Calculated properties

r2SCAN meta-GGA predicts that Sr2Cu2In in Immm has a density of 5.43 g/cm³, an energy relative to competing phases of 51 meV atom⁻¹, a cohesive energy E_c of 2.97 eV atom⁻¹ and a density of states at the Fermi level of 0.50 per eV per atom.
r2SCAN meta-GGA gives yttrium gallium sulfide (Y4GaS3) in I4/mmm a density of 4.84 g/cm³, an energy relative to competing phases of -9 meV atom⁻¹, a cohesive energy E_c of 5.45 eV atom⁻¹ and a density of states at the Fermi level of 0.23 per eV per atom.
r2SCAN meta-GGA predicts that strontium calcium silicide (SrCa3Si4) in Pmm2 has a density of 2.69 g/cm³, an energy relative to competing phases of 10 meV atom⁻¹, a cohesive energy E_c of 3.92 eV atom⁻¹ and a density of states at the Fermi level of 0.35 per eV per atom.
r2SCAN meta-GGA gives Ca2Ni7P4 in Pmn21 a density of 5.93 g/cm³, an energy relative to competing phases of -18 meV atom⁻¹, a cohesive energy E_c of 4.66 eV atom⁻¹ and a density of states at the Fermi level of 0.55 per eV per atom.